With VASP (PBEsol with hybrid band edges), we obtain for Na-doped Cu2O (10^18 cm⁻³) grown at 750 °C with an anion share of 0.8 an acceptor level above the valence band maximum of 0.145 eV and a log10 of the compensating charge density in e/cm³ of 18.73.
Calculations on CuGaSe2:Zn (N_Zn = 10^16 cm⁻³, T_growth = 950 °C, anion share = 1, Cu share = 1) with our DFT code (r2SCAN) yield an acceptor level above the valence band maximum of 0.0408 eV.